First-principles data

- CoNi2Sn4 (space group C2/m), (110)-oriented surface, 7.6 Å slab: HSE03 E_vac − EF 4.51 eV
- SrGa5 (space group P6/mmm), (11-20)-oriented surface, 11.4 Å slab: DFT (r2SCAN) E_vac − EF 3.37 eV
- TaW4Mo4 (space group I4/mmm), (100)-oriented surface, 9.5 Å slab: hybrid DFT (HSE06) E_vac − EF 4.17 eV
- FePd3Cu (space group Cmcm), (100)-oriented surface, 3.9 Å slab: DFT (r2SCAN) E_vac − EF 4.85 eV